Calculated properties

compound  symmetry  method  lowest optical phonon at the zone centre (negative if imaginary) [cm⁻¹]
Mo5Sc  C2/m  MACE-MPA-0 (machine-learned potential)  118.8
CuNi2Te6  C2/m  rVV10  40.83
MoTi4N5  I4/mmm  MACE-MPA-0 (machine-learned potential)  80.98
Cu5Pd4  Immm  MACE-MPA-0 (machine-learned potential)  32.67
TiCoCuZn  F-43m  PBEsol  152.5
LiMgBa6  I4/mmm  HSE06  38.35
AgPtF6  R-3  PET-MAD-S 1.6 (machine-learned potential)  86.42
CoLuGe3  I4mm  HSE06  79.85